DFT results

formula	system	theory	remark	result
N at the bcc Mo Σ13 (431)[-111] symmetric tilt boundary	one segregated atom for every 1.01 nm² of boundary	PBEsol	the same calculation in r2SCAN missed its lab check	segregation energy at the most stable site, relative to an interstitial site in bulk Mo (negative = favorable segregation) -1.65 eV
Si4O5N2 in non-crystalline form	one H2 molecule	rev-vdW-DF2 on r2SCAN+rVV10 geometries	not checked against measurements; a learned potential made the glass; in some cells the top is approximate, as no saddle converged	activation energy for permeation, from the gas phase to the top of the easiest path through the glass (median of 5 cells) 0.61 eV; migration barrier from the lowest-energy site to the highest saddle point on the most favorable path through the glass, median across 5 simulation cells 0.76 eV